Calculated properties

crystal	space group	system	theory	remark	calculated largest energy gap near the Fermi level [eV]	calculated electronic gap between occupied and empty levels [eV]
ordered In0.25Ga0.125Al0.625N	Cm, #8	neutral N vacancy (VN) (site 6 of 8), calculated in a cell of 32 atoms	DFT (PBEsol)	doubtful: the moment doesn't fit the electron count, so bands are partly filled on this k-mesh	1.897	0.000